DFT (r2SCAN) run on Ca4ScN3 (space group R-3m, No. 166) finished: spectral width of the transparent region above the lowest plasmon frequency = 0.72 eV, width of the photon-energy range with indefinite permittivity = 0.92 eV, CIELAB chroma = 9, perceptual lightness L* = 53, color coordinate a* = -2, CIELAB yellow-blue coordinate b* = -9
DFT (r2SCAN) run on Li2BeBCN (space group P-6m2) finished: E_form = -0.69 eV per atom
DFT (r2SCAN) run on tetragonal perovskite SrNbO3 (space group I4/mcm, No. 140) finished: 633 nm reflectivity contrast between light polarizations = 1 points
r²SCAN, of the electrons alone, at long wavelengths run on Tl2Ga4Te9 (space group P4/m, No. 83) finished: refractive index = 3.481, double refraction = 0.270